DFT results

* orthorhombic TaTi3Si4 (#47), neutral Ti antisite on the Ta site, 32-atom cell, from the pure elements: PBEsol defect formation energy -0.6 eV
* 9R-ZnS, (11-20) surface, 3.7 Å film: HSE06 electron affinity (EA) 2.6 eV; vs experimental value: ZnS (phase not stated): electron affinity = 3.8 eV
* WSSe (R3m), sheet, 2 layers: HSE06@PBE (remark: doubtful) ionisation energy 4.4 eV
* monoclinic Sc3In2GaN6 (#12), (010) surface, 9.6 Å film: HSE06 electron affinity (EA) 2.9 eV
* trigonal Ge2SiC (#156), (11-20) surface, 8.8 Å film: WC workfunction 4.6 eV
* blue gold (AuIn2), (111) surface, 15.1 Å film: r²SCAN density of electronic states g(E) within roughly 0.2 eV on either side of the Fermi level 0.395 states/eV per atom
* rock-salt HfC (Fm-3m), (110) surface, 9.7 Å film: PBE (remark: doubtful: it includes the strain energy of another functional's geometry) γ_surf 3.8 J/m^2; vs experimental value: HfC (phase not stated): mean surface energy = 1.825 J/m² (1773 K, multiphase equilibrium)
* tetragonal Al2AsSb (#115), Sn substituting for Sb, 1 in 8: LDA (remark: doubtful: it includes the strain energy of another functional's geometry) ΔE_sub 1.3 eV
* tetragonal Ti2Pt2GeSi (#115), neutral Ti-site vacancy (site 1 of 2), under -0.75% of biaxial strain in the (001) plane, 48-atom cell: PBE maximum atom-resolved spin moment 0.134 μ_B
* tetragonal Cd2SSe (#129): r²SCAN a 3.947 Å, lattice constant c 11.12 Å, density ρ 6.437 g/cm^3, nearest-neighbor distance averaged over all atoms 2.715 Å, closest atom–atom distance 2.669 Å
* trigonal In2Ga2SSe3 (#156), Pb substituting for Ga (next to 1 In and 3 Se), under +1% of biaxial strain in the (0001) plane (on the ordered crystal's own axes), 1 in 8: r2SCAN+rVV10 (remark: doubtful: the moment doesn't fit the electron count, so bands are partly filled on this k-mesh) theoretical energy of the lowest unoccupied state relative to the highest occupied state 0.000 eV
* ScOs2 (P63/mmc), Hf substituting for Sc, 1 in 12: PBEsol density of electronic states g(E) within roughly 0.4 eV on either side of the Fermi level 0.897 states/eV per atom
* orthorhombic TiNbSi4 (#22), (110) surface, 4.1 Å film: PBEsol density of electronic states g(E) within roughly 0.2 eV on either side of the Fermi level 0.765 states/eV per atom
* trigonal Al6As5P (#157): HSE06 theoretical band-gap energy 2.5 eV
* triclinic Gd4Lu3ScO12 (#2): PBE magnetic moment per atom 1.4 μ_B/atom
* monoclinic GeSi5N8 (#6), In substituting for Si (site 1 of 5), 1 in 10: PBE (remark: doubtful: the moment doesn't fit the electron count, so bands are partly filled on this k-mesh) total spin moment ms of the cell 0.567 μ_B, maximum atom-resolved spin moment 0.205 μ_B